{"compound": "layer of atomic O on the Si-terminated CoSi2(111) surface", "system": "O coverage of 4.0 atoms/nm²", "method": "rev-vdW-DF2", "remark": "this method missed its lab check on pure metals; the thin clean slab is slightly more stable with its upper planes slid", "mean adsorption energy per O atom (O taken from gaseous H2O minus H2, negative if exothermic) [eV]": -0.30}